Simulation summary

Compound, Symmetry, System, Method, Result
tetragonal YVFe2, "P4/mmm, #123", -, r2SCAN, electric field gradient V_zz at Y -12.2 ×10²¹ V/m²; EFG asymmetry (Y) 0.00; electric field gradient V_zz at V 1.87 ×10²¹ V/m²; EFG asymmetry (V) 0.00; absolute value of eQV_zz/h at the vanadium nucleus 2.35 MHz; frequency of the uppermost V NQR line 0.503 MHz
tetragonal Zn2In2Sn, "P4/mbm, #127", -, r2SCAN, cell volume per atom 22.1 A^3/atom
tetragonal Mg5In2Sn, "I4/mmm, #139", -, r2SCAN, density of states at the Fermi level 0.38 per eV per atom
orthorhombic Sr3BiP, "Pnma, #62", -, r2SCAN+rVV10 shifted to the HSE06 gap, refractive index in the long-wavelength limit 2.87; optical permittivity ε_opt 8.24; index of refraction n for 589 nm light 3.74; long-wavelength refractive-index anisotropy 0.079; birefringence at 589 nm 0.169; lowest photon energy with direct absorption coefficient α_dir ≥ 1 μm⁻¹ 1.33 eV
monoclinic Cu2ZnGeTe3S, "Cm, #8", -, r2SCAN+rVV10, occupied S 3p band center relative to the Fermi level -4.64 eV
monoclinic Ba7Fe7F34, "C2/m, #12", -, r2SCAN+U shifted to the HSE06 gap, refractive index in the long-wavelength limit 1.57; optical permittivity ε_opt 2.45; index of refraction n for 589 nm light 1.59; long-wavelength refractive-index anisotropy 0.007; birefringence at 589 nm 0.008; lowest photon energy with direct absorption coefficient α_dir ≥ 1 μm⁻¹ 3.59 eV
monoclinic BaLaF5, "C2/c, #15", -, r2SCAN shifted to the HSE06 gap, 589 nm refractive index along an indicatrix axis inclined at 39° to a 1.54; index of refraction at 589 nm for light polarized 42° from the c-axis 1.56; refractive index at 589 nm for light polarized along b 1.56
monoclinic Ba5Bi2O2, "C2/m, #12", -, r2SCAN+rVV10, B/G ratio 2.05; speed of sound (longitudinal) 2.84 km s⁻¹; transverse sound velocity 1.54 km s⁻¹; mean sound velocity v_m 1.72 km s⁻¹; Debye temp. 158 K; minimum lattice thermal conductivity 0.31 W/mK
orthorhombic NbCuAl, "Amm2, #38", -, r2SCAN, "CIELAB lightness L* 80; CIELAB a* -1; CIELAB b* (+ yellow, − blue) 6; chroma C* 6"
tetragonal AuSn3, "I-42m, #121", Mössbauer hyperfine parameters of 119Sn, r2SCAN, mean IS (vs. CaSnO3 or SnO2) 2.72 mm/s
tetragonal ScAu2Al2, "P4/nmm, #129", -, r2SCAN, density of states at the Fermi level 0.46 per eV per atom
tetragonal Ti2MoGa, "P4/mmm, #123", -, r2SCAN, electric field gradient V_zz at Ti 0.01 ×10²¹ V/m²; electric field gradient V_zz at Mo 7.98 ×10²¹ V/m²; EFG asymmetry (Mo) 0.00; absolute value of eQV_zz/h at the molybdenum nucleus 4.25 MHz; frequency of the uppermost Mo NQR line 1.27 MHz; electric field gradient V_zz at Ga -5.11 ×10²¹ V/m²